Calculated properties

| Crystal | Symmetry | System | Functional | Result |
|---|---|---|---|---|
| CrSnO2 | No. 166 | neutral oxygen monovacancy (V_O), supercell of 28 atoms | PBEsol+DMFT | maximum dynamically screened moment of a d shell in the paramagnetic state 3.062 μ_B; maximum short-time (τ = 0) d-shell moment 3.225 μ_B |
| CsCl-type FeAl | - | - | PBEsol+DMFT | maximum dynamically screened moment of a d shell in the paramagnetic state 0.571 μ_B; maximum short-time (τ = 0) d-shell moment 1.725 μ_B |
| rhombohedral Ni3C | - | - | PBEsol+DMFT | maximum dynamically screened moment of a d shell in the paramagnetic state 0.069 μ_B; maximum short-time (τ = 0) d-shell moment 1.051 μ_B |
| Y2Ir3Rh | No. 166 | - | PBEsol+DMFT | maximum dynamically screened moment of a d shell in the paramagnetic state 0.030 μ_B; maximum short-time (τ = 0) d-shell moment 1.238 μ_B; quasiparticle mass enhancement 1/Z 1.017 |
| Li2MnSnSe4 | No. 82 | - | PBEsol+DMFT | maximum dynamically screened moment of a d shell in the paramagnetic state 4.792 μ_B; maximum short-time (τ = 0) d-shell moment 4.814 μ_B |
| L10 NiFe | - | iridium substituting for iron (Ir_Fe), site fraction 1/16 | PBEsol+DMFT | maximum dynamically screened moment of a d shell in the paramagnetic state 2.233 μ_B; maximum short-time (τ = 0) d-shell moment 2.576 μ_B |
| MnPtCu2 | P4/mmm | - | PBEsol+DMFT | maximum dynamically screened moment of a d shell in the paramagnetic state 3.854 μ_B; maximum short-time (τ = 0) d-shell moment 3.951 μ_B |
| CoNiCu3 | No. 8 | - | PBEsol+DMFT | maximum dynamically screened moment of a d shell in the paramagnetic state 0.996 μ_B; maximum short-time (τ = 0) d-shell moment 1.645 μ_B; quasiparticle mass enhancement 1/Z 2.590 |
| TaMnIrRh | No. 119 | - | PBEsol+DMFT | maximum dynamically screened moment of a d shell in the paramagnetic state 3.021 μ_B; maximum short-time (τ = 0) d-shell moment 3.324 μ_B |
| Sc3Ir2Co | No. 164 | zirconium substituting for scandium (Zr_Sc) (next to 1 Co and 7 Ir), 5.56% Zr-doped | PBEsol+DMFT | maximum dynamically screened moment of a d shell in the paramagnetic state 0.493 μ_B; maximum short-time (τ = 0) d-shell moment 1.475 μ_B |
| Ta2CoAl3 | R-3m | - | PBEsol+DMFT | maximum dynamically screened moment of a d shell in the paramagnetic state 0.255 μ_B; maximum short-time (τ = 0) d-shell moment 1.403 μ_B; quasiparticle mass enhancement 1/Z 1.194 |
| IrPt4Ni5 | No. 123 | palladium substituting for platinum (Pd_Pt) (site 2 of 2), 6.25% Pd-doped | PBEsol+DMFT | maximum dynamically screened moment of a d shell in the paramagnetic state 0.316 μ_B; maximum short-time (τ = 0) d-shell moment 1.070 μ_B |